Calculated properties

- wurtzite Ga₀.₆₇Sc₀.₃₃N(0001) film sandwiched between two Au(111) electrodes under short-circuit boundary conditions, 8 cation planes thick, ordered alloy with zigzag chains of the rarer cation, fcc Au strained to fit the film, abrupt single-domain model, at the interface that the polarization points away from: r2SCAN+rVV10 (remark: not checked against measurements) area-normalised count of contacts from film nitrogen to electrode gold 10.6 per nm², min. contact length (film N to electrode Au) 2.20 Å, mean interfacial bond length between film N and electrode Au 2.25 Å, area-normalised count of contacts from film scandium to electrode gold 3.5 per nm², min. contact length (film Sc to electrode Au) 2.87 Å, mean interfacial bond length between film Sc and electrode Au 2.87 Å